Calculated properties

HSE06 hybrid DFT predicts that Ag$_{2}$CuSn (P4/mmm) has a heat of formation of 0.05 eV atom⁻¹.